At the optB86b-vdW level, hcp Ru shows a longitudinal speed of sound of 6.99 km/s, a transverse speed of sound of 4.07 km/s and a Debye temperature of 563 K. Measurements on Ru (P63/mmc) find a longitudinal speed of sound of 6530 m/s, a transverse speed of sound of 3740 m/s (hcp) and a Debye temperature of 600 K (hexagonal).